DFT results

## CoCu2In3 (Cmmm), (110) surface
r2SCAN results
work function: 4.2 eV

## Nb10O23 (P-1), (001) surface
r2SCAN results
work function: 3.3 eV

## AuTi2 (107) (I4/mmm, No. 139)
r2SCAN results
work function: 4.0 eV

## MnNi2Pt3 (0001) (P-3m1, No. 164)
r2SCAN results
work function: 4.8 eV